Ir(111) with a quarter monolayer of O adsorbed at fcc hollows in a (2×2) pattern, surface Ir atom (bonded to H and 9 Ir, and to P of the adsorbate; 1.1 Å below the adsorbate-free surface's top heavy atom) beside reacted PH3 (split into HP (on Ir and O), OH (with O from the slab, with no bond to the surface) and H (on Ir)), surface coverage 0.98 nm⁻² by r2SCAN on r2SCAN+rVV10 geometries (remark: other products may be lower) -> atoms-in-molecules (AIM) charge on Ir in the ground state -0.10 e, net Bader charge of the core-ionized iridium atom, core-hole charge included -0.25 e